Calculated properties

We ran PBEsol (partly with r²SCAN force constants) + T-matrix and Boltzmann transport on Au replacing Hf (Au(Hf)) in m-HfO₂ (charge -3, Au relaxed off the site, like an interstitial beside a vacancy, no free-carrier scattering, 1e20 defects/cm³, axes a < b < c) (remark: the same calculation in r2SCAN missed its lab check on dopants that give free carriers; the defect's scattering is probably a little low; the host's anharmonic force constants fit less well than usual) and found that its lattice contribution to the thermal conductivity parallel to a at 300 K is 7.97 W/(m K), its b-axis lattice thermal conductivity κ_lat at 300 K is 8.92 W/(m K) and its lattice thermal conductivity κ_L along c* at 300 K is 6.96 W/(m K).
When the reaction Ru(CH2CHCHCH2)(PhEt)* → Ru(cyclo[C(CH2CH2)CHCHCHCHCH])(CH2CHCHCH2)* + H* on Ru(10-15) precovered with 5.9 CO per nm² (1.69 nm² cell, PhEt: ethylbenzene) is calculated with harmonic transition-state theory on r²SCAN+rVV10//rev-vdW-DF2 (remark: the same calculation in rev-vdW-DF2 missed its lab check on clean surfaces' barriers; any barrier to entering the layer is left out; may be too fast, as any rise to the separated fragments isn't counted), the log₁₀ of the reaction probability per gas-surface collision at 300 °C, without blocking by the layer is 0.0.
We ran r²SCAN+rVV10 on a short-circuited TiN(111)/AlN(0001)/TiN(111) capacitor with a wurtzite film and Ti-terminated electrodes (8 cation planes thick, rock-salt TiN strained to fit the film, abrupt single-domain model, with 2/3 N added for each outermost cation at its top interface, polarized away from the top interface, planes counted from the interface that the polarization points away from) (remark: not checked against measurements; an electrode reconstructed) and found that its LDOS at E_F (cation plane 7) is 0.0020 per eV per cation and its LDOS at E_F (cation plane 8) is 0.0058 per eV per cation.
We ran DD-PBE0 on HSE06 geometries on P on Si's site next to interstitial H in ZrSiO4 [I41/amd] (charge -1, spin 1/2, about C1 symmetry, nucleus: O with 1 Si at 1.61 Å and 2 Zr at 2.19 to 2.20 Å, 2.2 Å from the atom with the most spin) (remark: this charge is never the stable one; the sign means little, as η is near 1) and found that its C_Q(¹⁷O) is -2.85 MHz.
When an In atom (bonded to 5 O; to 6 O without the defect; 2.26 Å from the defect) at an O vacancy (charge +2; the missing O was bonded to 3 In and 1 Zn; nearest metals Zn at 1.3 Å, In at 2.3 Å, In at 2.4 Å, In at 2.9 Å and Zn at 3.2 Å) in amorphous In-Zn oxide (In:Zn = 5:1) is calculated with r²SCAN (remark: such values missed their lab check, which had only other elements; a learned potential made the glass; includes a lasting rearrangement of the glass), the ¹¹⁵In NMR quadrupolar coupling parameter C_Q is 193 MHz and the quadrupolar asymmetry parameter η_Q is 0.29.
We ran rev-vdW-DF2 on the band of the symmetric Ge-H stretch of GeH3 bonded to Si (2 modes per cell) at the reacting site after the step Ge2H6(g) → GeH3* + GeH3* (at the two atoms of one dimer (bare Si and bare Si)) on otherwise H-saturated 2×1 Si₀.₅Ge₀.₅(001) surface (2.5 nm² cell) (remark: the product may have lower forms) and found that its harmonic vibrational frequency (intensity-weighted average) is 2037 cm⁻¹.
We ran ωB97X-D3(BJ) on the transition state of the gas-phase protolysis Sc(Me-amd)Cp2 + HCl → ScCp2Cl + HMe-amd (singlet path, step 2 of 2; HMe-amd: N,N'-dimethylacetamidine, Me-amd: N,N'-dimethylacetamidinate) and found that its r(H–N) for the bond made in the reaction is 1.07 Å and its H–N Mayer BO (bond made in the reaction) is 0.71.
We ran binary-encounter-Bethe (BEB) theory on G0W0 levels//ωB97X-D3(BJ) on gaseous PCl2(NEt2) (name: dichloro(diethylamino)phosphine) (remark: not checked against measurements) and found that its electron energy at the ionization cross section maximum is 70 eV.
When SiIOH(ads) → OH(ads) + SiI(ads) on Si-terminated t-MoSi₂(112) is calculated with harmonic transition-state theory on rev-vdW-DF2 (remark: this method missed its lab check on barriers), the log10 of the forward rate coefficient in s⁻¹ at 200 °C is 8.6, the log10 of the forward rate coefficient in s⁻¹ at 300 °C is 9.2 and the log10 of the forward rate coefficient in s⁻¹ at 400 °C is 9.7.
We ran TASK on C on O's site with added H near the interface of amorphous Al2O3 on amorphous In3GaZn2O8 (2.3 Å into the amorphous In3GaZn2O8 from interface 1) (remark: one site in one model; one charge is only metastable; includes a wider rearrangement of the stack; its depth differs with its charge; the same calculation in HSE06 missed its lab check) and found that its (+3/+2) charge transition level above the a-In₃GaZn₂O₈ VBM is 3.35 eV.
We ran a mean-field microkinetic model on rev-vdW-DF2 (worse than guessing on published processes) on thermal ALD of Ti₅Si₃ on Si/Ti-terminated Ti₅Si₃(0001) from Ti(N(CH₃)₂)4, then SiH₄ (doses: 10 Pa for 2 s then 100 Pa for 10 s, with 5 s purges) (remark: this model missed its lab check; the model has no sink for the precursor's carbon, so any that stays limits growth; no growth of Ti5Si3, with solid Ti2N favoured; that may be false, as this functional puts deposition too far uphill) and found that its net per-cycle Si growth at 100 °C is 0.00 atoms/nm² and its net per-cycle Ti growth at 100 °C is 0.00 atoms/nm².
When an ordered monolayer of the phosphonic acid C4H11O3P (R-PO(OH)2 → RPO3H* + ½ H2, R = butyl) on clean (110) facet of RuAl (3.19 molecules per nm², 2 per cell) is calculated with rev-vdW-DF2 (remark: this kind of calculation missed its lab check; r2SCAN+rVV10's magnetism here may be an artefact; such tilts were far too large), the mean tilt angle θ of the tails relative to the surface normal is 70 °.